Task: estimate the optB86b-vdW result for a bilayer of α-In2Se3-type Ga2S3 (fourfold side up) on α-In2Se3-type Ga2S3 (fourfold side down) midway between AbBcA BcAaB and AbBcA CaBbC stacking (sites lettered from the bottom, anions in capitals) (remark: not checked against measurements; sensitive to the choice of valence shells).
Answer: energy relative to AbBcA BcAaB stacking 20.05 meV per unit cell and interlayer distance between facing atomic planes 3.190 Å

Q: What does HSE06-D3(BJ) on r2SCAN+rVV10 geometries give for a bilayer of α-In2Se3-type In2S3 (fourfold side up) on α-In2Se3-type In2S3 (fourfold side down) in AbBcA AbCcA stacking (site letters run upward through the stack, cations lowercase and anions uppercase) (remark: not checked against measurements; sensitive to the layer spacing, which this method didn't relax)?
A: The energy relative to AbBcA BcAaB stacking is 139.69 meV per unit cell.